Calculations on Hf5Ge3B [P63/mcm] with r2SCAN yield a reflectance trough wavelength of 740 nm and a reflectance at the dip of 42 %.
Calculations on Cu2Pt2Ti [C2/m] with r2SCAN yield a reflectance trough wavelength of 430 nm and a reflectance at the dip of 54 %.
Calculations on SnIn2AgBa [I4mm] with r2SCAN yield a reflectance trough wavelength of 530 nm and a reflectance at the dip of 56 %.
Calculations on Pd5TiSc4 [P4/mmm] with r2SCAN yield a reflectance trough wavelength of 440 nm and a reflectance at the dip of 24 %.
With r2SCAN, we obtain for IrCr2V8 [C2/m] a reflectance trough wavelength of 440 nm and a reflectance at the dip of 55 %.
With r2SCAN, we obtain for TiZr3N [Pm-3m] a reflectance trough wavelength of 460 nm and a reflectance at the dip of 46 %.
Calculations on GaZr4AsN2 [P-6m2] with r2SCAN yield a reflectance trough wavelength of 520 nm and a reflectance at the dip of 51 %.
Calculations on KCuTiSeS2 [P21/m] with r2SCAN yield a reflectance trough wavelength of 420 nm and a reflectance at the dip of 21 %.